compound & case & theory & remark & E$_{ads}$ of the molecule (negative = bound) [eV] \\
\hline
a-HfO$_2$ (6.7 OH/nm²) & tetrakis(dimethylamido)hafnium adsorbed on a full inhibitor layer of hexanethiol (bound by HexSH + OH* → C6H13S* + H2O; 4.2 per nm²), less one molecule per cell,, surface cell area 1.19 nm² & HSE06-D3(BJ)//r2SCAN+rVV10 & not checked against measurements; one patch of a glass that a learned potential made; the reference layer relaxed to a lower form & -0.80 \\
clean Ru(0001) & RuO4 adsorbed on a full inhibitor layer of hexafluoroacetylacetone (enol) (bound by Hhfac → C5HO2F6* + ½ H2; 2.5 per nm²), less one molecule per cell,, surface cell area 1.57 nm² & optB88-vdW//r2SCAN+rVV10 & not checked against measurements & -4.07 \\
a-SiO$_2$ (4.1 OH/nm²) & H2 adsorbed on a full inhibitor layer of bis(dimethylamino)dimethylsilane (bound by SiMe2(NMe2)2 + H* → SiC4H12N* + C2H7N; 2.1 per nm²), surface cell area 1.45 nm² & rev-vdW-DF2//r2SCAN+rVV10 & r2SCAN+rVV10 missed its lab check on layers' densities and losses; one patch of a glass that a learned potential made; the slab has a lower form & -0.07 \\
pristine Si$_{0.5}$Ge$_{0.5}$(100) with tilted dimers in a p(2×2) arrangement & (tert-butyl)phosphine adsorbed, surface cell area 1.22 nm² & r2SCAN+rVV10 & not checked against measurements; one random arrangement of the alloy & -1.80 \\
clean W(110) & Hf(NO3)4 adsorbed on a full inhibitor layer of butanethiol (bound by BuSH → C4H9* + S* + ½ H2; 2.7 per nm²), surface cell area 1.48 nm² & r2SCAN+rVV10 & not checked against measurements; the adsorbed precursor is ionized, so this holds only at about one per cell & -1.00 \\
a-Al$_2$O$_3$ (7.2 OH/nm²) & MoO2Cl2 adsorbed on a full inhibitor layer of isopropanol (bound by iPrOH + OH* → C3H7O* + H2O; 3.6 per nm²), less one molecule per cell,, surface cell area 1.11 nm² & r2SCAN+rVV10 & not checked against measurements; one patch of a glass that a learned potential made; the slab has a lower form & -1.26 \\
clean Mo(110) & bis(ethylbenzene)molybdenum adsorbed on a full inhibitor layer of bis(dimethylamino)dimethylsilane (bound by SiMe2(NMe2)2 → SiC6H17N2* + ½ H2; 2.0 per nm²), surface cell area 1.54 nm² & r2SCAN+rVV10 & not checked against measurements; a structure isn't fully relaxed & -0.87 \\
amorphous Si$_3$N$_4$ with 4.3×10¹⁴ cm⁻² NH$_2$ and 4.3×10¹⁴ cm⁻² NH & HfCl4 adsorbed on a full inhibitor layer of butyltrihydroxysilane (bound by Si(nBu)(OH)3 + NH2* → SiC4H11O3* + NH3; 3.4 per nm²), less one molecule per cell,, surface cell area 1.16 nm² & ωB97M-V//r2SCAN+rVV10 & not checked against measurements; one patch of a glass that a learned potential made; the reference layer relaxed to a lower form; the slab has a lower form & -1.95 \\
clean (100) surface of TiN & MoOCl4 adsorbed on a full inhibitor layer of acetic acid (bound by AcOH → C2H3O2* + ½ H2; 5.6 per nm²), surface cell area 1.78 nm² & rev-vdW-DF2//r2SCAN+rVV10 & not checked against measurements; the adsorbed precursor is ionized, so this holds only at about one per cell & -1.72 \\
clean Cu(111) & tricarbonyl(trimethylenemethane)ruthenium adsorbed on a full inhibitor layer of acetylacetone (enol) (bound by Hacac → C5H7O2* + ½ H2; 2.7 per nm²), less one molecule per cell,, surface cell area 1.48 nm² & rev-vdW-DF2//r2SCAN+rVV10 & not checked against measurements; the inhibitors move aside, over an unknown barrier & -0.47 \\